Formula	Symmetry	System	Theory	Remark	Result
fourth transition state in the aqueous cleavage of the Si-O bond of SiF3-OSiH3 (a cluster model of SiO2) by NH2O⁻	-	3 further explicit waters, etchant at 1 mol/L, associative path; at this point: Si-O forms	B3LYP-D4/C-PCM	-	Si-O distance (bond to the leaving group) 1.705 Å; magnitude of the imaginary frequency 105 cm-1; Si-O distance (forming bond) 2.698 Å; angle between the forming bond and the bond to the leaving group 76 degrees
CHCCHCHCCH adsorbed on Mo(111)	-	-	detailed balance with unit sticking on r2SCAN+rVV10//rev-vdW-DF2	the same calculation in rev-vdW-DF2 missed its lab check on binding energies	log10 of the desorption rate constant in s⁻¹ (200 °C) -63.9; log10 of the desorption rate constant in s⁻¹ (300 °C) -49.1; log10 of the desorption rate constant in s⁻¹ (400 °C) -38.8
amorphous gallium-zinc oxide (5:1 Ga:Zn)	-	O atom (bonded to 2 Ga and 1 Zn; 2.80 Å from the defect) at an O vacancy holding one H (charge -1; as H on metal; the missing O was bonded to 3 Ga; nearest metals Ga at 1.3 Å, Ga at 2.0 Å, Ga at 2.4 Å, Ga at 3.0 Å and Ga at 3.5 Å)	r²SCAN	such values missed their lab check; a learned potential made the glass; metals trap two of the electrons, and in HSE06 such forms are almost never as stable as charge +1	quadrupole coupling C_Q of ¹⁷O 4.97 MHz; field-gradient asymmetry η 0.06
anatase TiO2:Si (1 Si_Ti per 8 f.u.)	-	(001) thin film, +2% in-plane biaxial strain, P-42m, ideal anatase cell setting with a ≤ b	LDA	the same calculation in r2SCAN+rVV10 missed its lab check; r2SCAN+rVV10 missed a lab check of how strain shifts anatase's soft mode	soft-mode frequency along a 122 cm-1; soft-mode frequency along b 122 cm-1; soft-mode frequency along c 232 cm-1; soft-mode share of the ionic permittivity along a 0.17; soft-mode share of the ionic permittivity along b 0.17; soft-mode share of the ionic permittivity along c 0.12
bilayer of a-HfO2 on top of a-Al2O3	-	O vacancy (charge +2; 1.9 Å into the amorphous Al2O3 from the interface; nearest its centre are O at 1.8 Å, Al at 2.0 Å and O at 2.0 Å) in a stack	PBEsol on HSE06 geometries	atoms' shifts narrowly missed their lab check; one small model of the interface; includes a wider rearrangement of the stack	initial-state Hf 4f binding-energy shift caused by the defect (one atom 2.5 Å from the defect's centre) 0.33 eV; initial-state O 1s binding-energy shift caused by the defect (one atom 2.6 Å from the defect's centre) 0.81 eV; initial-state O 1s binding-energy shift caused by the defect (one atom 2.8 Å from the defect's centre) 0.39 eV; initial-state O 1s binding-energy shift caused by the defect (one atom 3.0 Å from the defect's centre) 0.91 eV; initial-state O 1s binding-energy shift caused by the defect (one atom 3.1 Å from the defect's centre) 0.53 eV; initial-state O 1s binding-energy shift caused by the defect (one atom 3.4 Å from the defect's centre, the lower in value of 2 sorts there) 0.00 eV
polar o-phase (Pca21) ZrO2 (011) film with 8 layers of metal ions and vacuum on both sides	-	bulk P along [001], H2O surface density of 2 per 38 Å² on each of the two faces	r2SCAN+rVV10	not checked against measurements; it may have no barrier to the lower form; only metastable	mean bond length in cation layer 1 (counted from the polarization's positive face) 2.123 Å; mean bond length in cation layer 2 (counted from the polarization's positive face) 2.154 Å; mean bond length in cation layer 3 (counted from the polarization's positive face) 2.126 Å; mean bond length in cation layer 4 (counted from the polarization's positive face) 2.132 Å; mean bond length in cation layer 5 (counted from the polarization's positive face) 2.129 Å; mean bond length in cation layer 6 (counted from the polarization's positive face) 2.138 Å
InGaZnO4 with an amorphous structure	-	H atom (neighbours Zn at 1.54 Å (which has 3 O), Ga at 1.95 Å (5 O); nearest O at 2.40 and 2.52 Å) at an O vacancy holding one H (charge -1; as H on metal; the missing O was bonded to 2 Ga and 2 Zn; nearest metals Zn at 2.0 Å, Ga at 2.0 Å, Zn at 2.0 Å, Ga at 2.4 Å and Zn at 3.3 Å)	r²SCAN	such values missed their lab check, which had only other elements; a learned potential made the glass; metals trap two of the electrons, and in HSE06 such forms are almost never as stable as charge +1	quadrupole coupling C_Q of ²H 0.095 MHz; field-gradient asymmetry η 0.02
surface reaction cyclo[CH(O)CHCHCHCH](ads) → Cp(ads) + O(ads) on Ir(211)	-	-	harmonic transition-state theory on r2SCAN+rVV10//rev-vdW-DF2	the same calculation in rev-vdW-DF2 missed its lab check on barriers	log10 of the forward rate constant in s⁻¹ (200 °C) 0.8; log10 of the forward rate constant in s⁻¹ (300 °C) 3.0; log10 of the forward rate constant in s⁻¹ (400 °C) 4.5; log10 of the backward rate constant in s⁻¹ (300 °C, per site at unit coverages) -6.1
Ta(NH3)Br2*-to-Ta(HBr)(NH2)Br* step on an ε-TaN(10-11) slab terminated by N atoms	-	-	r2SCAN+rVV10//rev-vdW-DF2	this method puts whole depositions too far uphill	reaction energy (each species adsorbed separately) 1.35 eV
(Sc, Sb) co-doped rutile TiO2 with 2 Sc and 2 Sb on Ti sites in 8 formula units	-	lowest arrangement found, stress-free, space group C2/m, the ideal rutile cell's axes a ≤ b, single domain at 0 K and fixed strain	GGA-PBEsol	the same calculation in r2SCAN+rVV10 missed its lab check; undoped rutile TiO2 comes out much too soft	lowest principal static permittivity 32.7; middle principal static permittivity 33.7; highest principal static permittivity 62.2
a single Ir adatom on Rh(100)	-	-	RPBE	the same calculation in r2SCAN+rVV10 missed its lab check on metal adatoms; functionals disagree on its spin	adsorption energy from the free atom (negative if bound) -5.300 eV
Cu	Fm-3m, cubic	free-standing (111) slab, 1.86 nm thick,, 9 atomic layers thick, top surface covered by an ordered nitrogen overlayer at 9 atoms nm⁻², T = 300 K, current ∥ [10-1]	RPBE on rescaled r2SCAN geometries	not checked against measurements	ballistic conductance per width (Fermi level shifted by -0.2 eV) 17.6 G₀/nm; ballistic conductance per width (Fermi level shifted by -0.1 eV) 18.1 G₀/nm; ballistic conductance per width (Fermi level shifted by +0.1 eV) 18.0 G₀/nm; ballistic conductance per width (Fermi level shifted by +0.2 eV) 17.3 G₀/nm
GaN(0001) covered by 3/4 ML OH + 1/4 ML H2O at Ga atop sites	-	band of the torsion of OH2 bonded to Ga (the 2nd highest in wavenumber of 3 such; one mode per cell), 1.0 nm² per periodic cell	GGA-PBEsol	the slab has an unscreened polarization field	harmonic wavenumber 835 cm-1
CsCl-type RuAl(110) / L12 Al3Sc(111) junction	-	written bottom/top, 12:5 surface unit cells matched, mismatch strain up to 1.6%, each crystal twisted by 19° from the previous one (close-packed rows)	PBEsol + Landauer transport	the same calculation in r2SCAN missed its lab check on sharp joins of pure metals; an idealized interface	specific resistance 1.98 fΩ m²; mean electron reflection probability (incident from the lower RuAl) 77.5 %; mean electron reflection probability (incident from the upper Al3Sc) 43.9 %; Landauer conductance per area 0.3064 ×10¹⁵ S/m²
AlN(0001) surface terminated by NH2 on three quarters of the top Al and by NH3 on the remaining quarter	-	butanethiol adsorbed, 1.00 nm² slab cell, gas phase at 10 Pa	transition-state theory on HSE06-D3(BJ)//r2SCAN+rVV10	not checked against measurements; the polar slab has an unscreened field	log10 of the equilibrium fractional coverage by the intact molecule, ignoring reactions (250 °C) -8.2
reaction cyclo[CH(SiI)CHCHCHCH]* → (Cp)* + SiI* on Co/Si-terminated CoSi(100)	-	-	RPBE//rev-vdW-DF2	not checked against measurements	reaction energy (each species adsorbed separately) -0.03 eV
In–N bond cleavage in [In(OH)3–NH2]⁻ (a cluster model of InN in alkaline solution) by aqueous OH⁻	-	1 M etchant, +3 explicit H2O, hydrolytic cleavage	ωB97M-V/SMD//B3LYP-D4	this method missed its lab check; continuum solvation is poor at so high a charge; includes the metal's uptake of water; the metal may hold too few waters	Gibbs energy of the reactant complex relative to the separated reactants (25 °C) -34.7 kJ/mol; Gibbs energy of the transition state relative to the separated reactants (In-N breaks, 25 °C) -12.6 kJ/mol; Gibbs energy of the product complex relative to the separated reactants (25 °C) -24.9 kJ/mol
1L MoS2 covered by amorphous HfO2	-	O atom (bonded to 1 H at 0.97 Å and 2 Hf at 2.10 to 2.17 Å; bonded to the added H; 1.1 Å into the amorphous HfO2 from the interface) at interstitial H (charge +1; 0.2 Å into the amorphous HfO2 from the interface) in a stack	PBEsol ΔSCF on HSE06+D3(BJ) geometries	atoms' shifts narrowly missed their lab check; one small model of the interface	core-level O 1s binding-energy shift (relative to the mean line inside the amorphous HfO2 without the defect) 1.46 eV; initial-state part of the O 1s shift (relative to the mean line inside the amorphous HfO2 without the defect) 1.00 eV; final-state (screening) part of the O 1s shift (relative to the mean line inside the amorphous HfO2 without the defect) 0.46 eV
bare (110) face of tungsten	-	reaction Hf(NEtMe)4 → C12H31HfN4* + H* (by C-H scission; Hf(NEtMe)4 = tetrakis(ethylmethylamido)hafnium), in-plane cell area 1.13 nm²	rev-vdW-DF2//r2SCAN+rVV10	not checked against measurements	reaction energy (from the separated reactants to the adsorbed products) -4.00 eV
6.25% Ge-substituted polar orthorhombic ZrO2 (Pca21) with layer-by-layer dopant filling of adjacent cation planes normal to b	-	Zr30Ge2O64 supercell, zero stress	r2SCAN+rVV10	-	effective coordination number of Ge 4.8; mean bond length of Ge 1.868 Å; effective coordination number of Zr 6.5; mean bond length of Zr 2.135 Å; effective coordination number of O 3.1; mean bond length of O 2.110 Å
the reaction OSiO* → SiO* + O* on Al/Sc-terminated Al3Sc(111)	-	-	rev-vdW-DF2	-	O-Si distance in the transition state (breaking bond) 2.37 Å; magnitude of the transition state's imaginary frequency (rigid slab) 124 cm-1; net Bader charge on the adsorbate in the transition state -2.62 e; zero-point correction to the forward barrier 0.00 eV
amorphous SiO2 with a surface OH density of 4.1 nm⁻²	-	band of the antisymmetric Si-O stretch of O bonded to two Si (the higher in wavenumber of 2 such; one mode per cell) at the reacting site after the step O-H* + O-SiCl3* → (O)2SiCl2* + HCl (earlier: SiCl4 binds at O-H and loses Cl as HCl), 1.5 nm² per periodic cell	GGA-PBEsol	one small patch, and a learned potential made the glass; the product may have lower forms	mean length of the stretching bonds 1.636 Å
SiClI2* → SiClI* + I* on the Si-terminated tetragonal MoSi2(112) surface	-	-	r2SCAN+rVV10//rev-vdW-DF2	the same calculation in rev-vdW-DF2 missed its lab check	activation barrier from the adsorbed reactant 0.04 eV
vacancy-compensated Ge-doped zinc-blende GaN (Ge on 12.5% and vacancies on 4.17% of cation sites)	-	relaxed lattice parameters and positions (zero stress), one Ga40Ge6N48 SQS, no configurational averaging	GGA-PBEsol	not checked against measurements	energy relative to the wurtzite phase 16.0 meV per formula unit